DFT results

DFT (r2SCAN) predicts that an O atom (bonded to 2 In and 3 Zn; 3.15 Å from the defect) at interstitial H (charge -1; as H on metal; nearest metals Zn at 1.7 Å, In at 1.9 Å, In at 2.9 Å, Zn at 3.1 Å and In at 3.5 Å) in amorphous oxide with a metal composition of In:Ga:Zn = 5:1:3 (remark: not checked against measurements; a learned potential made the glass; usually not the lowest form at this charge; includes a lasting rearrangement of the glass; without the cell's charged background, about 0.2 eV higher per unit of positive charge; with the core hole its sign may differ) has an initial-state O 1s binding-energy shift (relative to its element's mean in the defect-free film) of -0.01 eV and an initial-state O 1s binding-energy shift (relative to the same atom without the defect) of 0.22 eV.
r2SCAN+rVV10 gives the 180° domain wall on (010) in polar orthorhombic (Pca21) ZrO2 (tetragonal mode not reversed, polar layers shifted ½ cell, strain ⊥ P: 0% along a, -3% along b) (remark: not checked against measurements) a wall energy of 368.2 mJ/m², a barrier for the whole wall to move one step (with oxygen staying in its cation tetrahedron) of 69.8 mJ/m², a field that removes the barrier for the whole wall to move at 0 K (with oxygen staying in its cation tetrahedron) of 3.3 MV/cm, a change in polarization across the wall (with oxygen staying in its cation tetrahedron) of 120.8 μC/cm² and an expansion across the wall of 13 pm.
transition-state theory on r2SCAN-D4//PBE0-D3(BJ) with Lindemann falloff predicts that the gas-phase reaction Mo((CH3)3CN)2Cl2 → Mo((CH3)3CN)(NH)Cl2 + CH3C(CH2)CH3 (remark: the same calculation in ωB97M-V missed its lab check on main-group rates) has a log10 of the rate constant in s⁻¹ (300 °C, in 100 Pa of N2) of -5.9.
optB88-vdW//rev-vdW-DF2 gives the SiH3OC(CH3)(CHC(CH3)(O)) surface species on Mo(110) (remark: the same calculation in rev-vdW-DF2 missed its lab check on binding energies; a lower, chelated state may have been missed; some starts fell apart, so it may be short-lived) a harmonic free energy of adsorption at 10 Pa (200 °C) of -2.76 eV, a harmonic free energy of adsorption at 10 Pa (300 °C) of -2.43 eV and a harmonic free energy of adsorption at 10 Pa (400 °C) of -2.11 eV.
DFT (r2SCAN) gives the (0001) I2 intrinsic stacking fault in Zr in P63/mmc, #194 (3% tensile strain normal to the plane, including the work done against the constant normal stress) (remark: not checked against measurements) a fault energy of 264 mJ/m².
ωB97M-V//ωB97X-D3(BJ) gives the gas-phase dissociation NEtMe⁺ (rearranged) → C2H5⁺ + NMe (parent molecule: ethylmethylaminyl radical) (remark: not checked against measurements) a dissociation energy at 0 K of 5.90 eV.
r2SCAN-D4/SMD//B3LYP-D4 gives Si cluster model Si(SiH3)2(OH)-H undergoing Si-H oxidation by peroxyacetic acid in water (3 additional explicit water molecules, 1 M etchant, stepwise oxidation) (remark: this method missed its lab check) a Gibbs energy of the product complex relative to the separated reactants (25 °C) of -417.4 kJ/mol.
DFT (r2SCAN) gives a Zn atom (bonded to 4 O; 3.52 Å from the defect) at an O vacancy (charge +2; the missing O was bonded to 2 In and 2 Zn; nearest metals Zn at 2.2 Å, In at 2.4 Å, In at 2.4 Å, Ga at 3.0 Å and Zn at 3.5 Å) in InGaZnO4 in the amorphous state (remark: such values missed their lab check; a learned potential made the glass; includes a lasting rearrangement of the glass) a quadrupole coupling C_Q of ⁶⁷Zn of 14.9 MHz and a field-gradient asymmetry η of 0.15.